DFT results

formula; symmetry; system; functional; remark; result
wurtzite AlN; P63mc; interstitial H, net spin 0 μB at charge +1 and 1 μB at charge 0, in a metastable form at charge +1; r²SCAN; "one charge is never the lowest (negative U); the carrier changes its orbital on the way; one vibration describes it poorly; such barriers missed their lab check, and real ones can be far lower"; classical capture barrier from the configuration-coordinate curves (hole capture at charge 0) 0.00 eV
amorphous phase of In-Ga-Zn-O with 1:3:2 cation stoichiometry; -; "Ga atom (bonded to 4 O; 3.27 Å from the defect) at an O vacancy (charge 0; the missing O was bonded to 2 In and 1 Ga; nearest metals In at 1.6 Å, Ga at 1.9 Å, In at 2.0 Å, Ga at 3.2 Å and Ga at 3.2 Å)"; r²SCAN; "such values missed their lab check; a learned potential made the glass"; "quadrupole coupling C_Q of ⁷¹Ga 20.9 MHz; field-gradient asymmetry η 0.66"
AlMe2(OiPr) adsorbed on bare Pt(111); -; molecularly adsorbed at 0.94 per nm²; r²SCAN+rVV10; partly dissociated, with a bond stretched by over 18%; "net Bader charge on the adsorbate 1.19 e; work function change on adsorption -0.85 eV"
bare W(110) slab; -; O atom (bonded to C and Hf) of intact adsorbed Hf(OMe)4, coverage = 0.88/nm2; RPBE ΔSCF on r²SCAN+rVV10 geometries; its lab check passed, but had no case like this; core-level O 1s binding energy (from the Fermi level, calibrated to one measured line) 531.45 eV